Computed values

| Crystal | System | Theory | Remark | ΔE$_{seg}$ relative to the lowest-energy bulk site in NiAl (negative values favor segregation) [eV] |
|---|---|---|---|---|
| CsCl-type NiAl Σ75 (3 $\bar{4}$ 0)/(2 $\bar{1}$1 10) asymmetric grain boundary (52.2°) decorated with C interstitials | position 3 in the MLIP stability order of 108 sites (most stable = 1), coverage of 0.81 solute atoms per nm² | r2SCAN meta-GGA | not checked against measurements; may depend on the cell's size | -1.94 |